Simulation summary

hexagonal AlCoPt (space group No. 189) was studied in r2SCAN, where its bulk modulus B0 equals 175 GPa.

Within PBEsol, YLu3Cu4C4 (space group Cmmm) is found to have a bulk modulus B0 of 132 GPa.